First-principles data

At the PET-MAD-S 1.6 (machine-learned potential) level, tetragonal Cu1 S1 (P42/mmc, #131) (+3% biaxial strain parallel to (001)) shows an energy relative to the unstrained structure of 10.06 meV per atom and a mean biaxial stress (tension positive) of 2.929 GPa.
According to rVV10, monoclinic ordered W0.5Mo0.5O3 (Pm, #6) (uniaxial strain ε = +2.4% along [010]) has an energy relative to the unstrained structure of 5.483 meV per atom and a σ_uniaxial (tensile > 0) of 5.814 GPa.
At the RPBE level, a two-dimensional structure of Hf1 S2 (uniaxial Δa/a_0 = -2%, with a the shortest lattice vector) shows an energy relative to the unstrained structure of 4.320 meV per atom and a uniaxial membrane stress (negative in compression) of -1.599 N/m.
At the PBE level, trigonal ordered Ga0.5Al0.5N (P3m1, #156) (+2% biaxial strain in (0001), no Poisson relaxation) shows an energy relative to the unstrained structure of 12.24 meV per atom and a mean biaxial stress (tension positive) of 8.547 GPa.
According to PBE, tetragonal CaTiO3 (I4/mcm) (-2.4% biaxial strain in the (001) plane) has an energy relative to the unstrained structure of 13.46 meV per atom and a mean biaxial stress (tension positive) of -7.870 GPa.
At the PBE level, orthorhombic Ga1 O3 Sc1 (Pnma, #62) (uniaxial strain ε = -1.5% along [001]) shows an energy relative to the unstrained structure of 1.760 meV per atom and a σ_uniaxial (tensile > 0) of -3.508 GPa.
According to PBEsol, rhombohedral Sb1 Te3 Tl3 (R3m, #160) (under +2.25% shear between [0001] and [11-20]) has an energy relative to the unstrained structure of 0.494 meV per atom and a shear component of the stress tensor of 0.219 GPa.
According to r2SCAN+rVV10, rhombohedral ordered In0.5Ga0.5Se (R3m, #160) (uniaxial strain ε = +4.5% along [1-100]) has an energy relative to the unstrained structure of 11.83 meV per atom and a σ_uniaxial (tensile > 0) of 3.089 GPa.
At the PBE level, tetragonal B1 In1 P2 (P-4m2, #115) (+3% biaxial strain parallel to (001)) shows an energy relative to the unstrained structure of 14.81 meV per atom and a mean biaxial stress (tension positive) of 4.343 GPa.
At the r2SCAN+D3(BJ) level, LiCuBr2 (P-4m2) (-0.75% biaxial strain in the (001) plane) shows an energy relative to the unstrained structure of 0.199 meV per atom and a mean biaxial stress (tension positive) of -0.179 GPa.
According to SevenNet-l3i5+D3(BJ) (machine-learned potential), Cs3BrI2 (C2/m) (+2% biaxial strain in the (010) plane) has an energy relative to the unstrained structure of 2.267 meV per atom and a mean biaxial stress (tension positive) of 0.376 GPa.
At the MACE-MPA-0 (machine-learned potential) level, monoclinic ordered Hf0.75Zr0.25N (C2/m, #12) (-1% biaxial strain parallel to (010)) shows an energy relative to the unstrained structure of 3.487 meV per atom and a mean biaxial stress (tension positive) of -4.830 GPa.
According to LDA, trigonal ordered Hg0.5Cd0.5S0.75Se0.25 (P3m1, #156) (-1.5% biaxial strain parallel to (11-20)) has an energy relative to the unstrained structure of 2.674 meV per atom and a mean biaxial stress (tension positive) of -1.120 GPa.
At the MACE-MPA-0 (machine-learned potential) level, MgCdZn6O8 (Cm) (+1% biaxial strain in the (001) plane, other dimensions held) shows an energy relative to the unstrained structure of 2.015 meV per atom and a mean biaxial stress (tension positive) of 2.451 GPa.
At the PET-OMAD-S (machine-learned potential) level, ZnSnO3 (R3c) (-3.6% biaxial strain in the (0001) plane) shows an energy relative to the unstrained structure of 30.49 meV per atom and a mean biaxial stress (tension positive) of -12.29 GPa.
According to MACE-MPA-0+D3(BJ) (machine-learned potential), In2GaAl3N6 (P31m) (-1.2% uniaxial strain along [0001]) has an energy relative to the unstrained structure of 1.754 meV per atom and a σ_uniaxial (tensile > 0) of -3.808 GPa.
At the MACE-MPA-0+D3(BJ) (machine-learned potential) level, hexagonal-diamond Ge (-0.8% biaxial strain parallel to (10-10)) shows an energy relative to the unstrained structure of 1.596 meV per atom and a mean biaxial stress (tension positive) of -1.405 GPa.
At the LDA level, trigonal ordered Hg0.5Zn0.5Te (P3m1, #156) (-0.75% biaxial strain parallel to (0001)) shows an energy relative to the unstrained structure of 0.933 meV per atom and a mean biaxial stress (tension positive) of -0.650 GPa.
At the MACE-MPA-0 (machine-learned potential) level, monoclinic C5 Hf1 Mo2 Ta2 (C2/m, #12) (under +1.5% shear between [100] and [010]) shows an energy relative to the unstrained structure of 1.841 meV per atom and a shear component of the stress tensor of 3.501 GPa.
According to PET-MAD-S 1.6+D3(BJ) (machine-learned potential), trigonal Te (P3121) (+2.25% shear strain between [1-100] and [11-20]) has an energy relative to the unstrained structure of 0.570 meV per atom and a shear component of the stress tensor of 0.206 GPa.
According to PET-OMat-S (machine-learned potential), trigonal Co3 Ge4 Ni4 (P3m1, #156) (+0.5% biaxial strain parallel to (11-20)) has an energy relative to the unstrained structure of 0.432 meV per atom and a mean biaxial stress (tension positive) of 1.103 GPa.
At the SevenNet-l3i5 (machine-learned potential) level, tetragonal Ge4 Pb1 (I-4m2, #119) (+1.2% biaxial strain parallel to (001)) shows an energy relative to the unstrained structure of 1.525 meV per atom and a mean biaxial stress (tension positive) of 0.737 GPa.
At the PET-OMat-S (machine-learned potential) level, rhombohedral ordered ZnS0.6Se0.4 (R3m, #160) (uniaxial strain ε = -2.4% along [1-100]) shows an energy relative to the unstrained structure of 3.224 meV per atom and a σ_uniaxial (tensile > 0) of -1.978 GPa.
At the PET-OMat-S+D3(BJ) (machine-learned potential) level, WMoS2Se2 (P3m1) (-1% uniaxial strain along [11-20]) shows an energy relative to the unstrained structure of 1.114 meV per atom and a σ_uniaxial (tensile > 0) of -1.948 GPa.